| compound | space group | method | net moment [μB per atom] | measured |
|---|---|---|---|---|
| Cs3Fe5O10 | P1 | r2SCAN+U | 0.00 | - |
| MgV7O8 | Fm-3m | r²SCAN | 0.00 | - |
| Ca2Bi2TeCl5 | P-3m1 | r2SCAN+rVV10 | 0.00 | - |
| LiMnCrF6 | Immm | PBE | 0.89 | LiMnCrF6 (phase not stated): saturation moment per atom 0.456 μB (4.2 K) |